Simulation summary

compound & space group & method & remark & heat of formation [eV/atom] \\
\hline
S2Sn3 & #11 & PET-OMat-S (machine-learned potential) & doubtful: it includes the strain energy of another functional's geometry & -0.2 \\